Simulation summary

tetragonal Fe2B [I4/mcm], (332) surface
functional: r²SCAN
work function: 4.62 eV
experimental value: Fe2B (I4/mcm): work function = 3.3 eV